Simulation summary

Calculations on fluorine substituting for oxygen in amorphous indium gallium zinc oxide (In:Ga:Zn = 1:3:2) with DD-PBE0 (remark: a learned potential made the glass; not checked against measurements; the sites that gave a value needn't be typical) yield a standard deviation over sites of the reaction energy for filling the O vacancy from ½F2 (charge 0 when empty, +1 when filled, Fermi level at the CBM) of 0.34 eV.